First-principles data

Crystal & Space group & Theory & Remark & Directionally averaged hole effective mass (harmonic mean) [mₑ] \\
\hline
In$_{3}$TaS$_{4}$ & I$\bar{4}$3m, No. 217 & PBEsol & doubtful & 1.796 \\